| compound | space group | theory | long-wavelength refractive index | optical permittivity ε_opt | real part of the complex refractive index at 589 nm | birefringence in the long-wavelength limit | birefringence Δn at 589 nm | Abbe number (νd) |
|---|---|---|---|---|---|---|---|---|
| C11H12Cl3N2O2PS | No. 2 | r2SCAN+rVV10 shifted to the HSE06 gap | 1.77 | 3.13 | 1.81 | 0.199 | 0.229 | 25 |
| MgPaI6 | No. 12 | r2SCAN+rVV10 shifted to the HSE06 gap | 2.02 | 4.06 | 2.08 | 0.070 | 0.084 | 23 |
| Na2LiBiMg2O6 | C2/m | r2SCAN shifted to the HSE06 gap | 1.85 | 3.42 | 1.90 | 0.087 | 0.100 | 22 |
| KNa4Br5 | No. 12 | r2SCAN+rVV10 shifted to the HSE06 gap | 1.67 | 2.81 | 1.70 | 0.001 | 0.002 | 37 |